r2SCAN+U predicts that O₂Ti (Imma) has a shear modulus of 32 GPa and a Young's modulus of 90 GPa. When O2Ti (phase not stated) is measured, the shear modulus is 115 GPa. When O2Ti (tetragonal) is measured, the Young's modulus is 283 GPa. r2SCAN+rVV10 gives CsGaHfSi₉Te₂Ti₄Zr (Pmmm) a shear modulus of 74 GPa and a Young's modulus of 178 GPa. r²SCAN gives Al₃CoTi₂ (Pmm2) a shear modulus of 90 GPa and a Young's modulus of 217 GPa. r²SCAN predicts that Be₂CaN₂ (P4/mbm) has a shear modulus of 53 GPa and a Young's modulus of 139 GPa.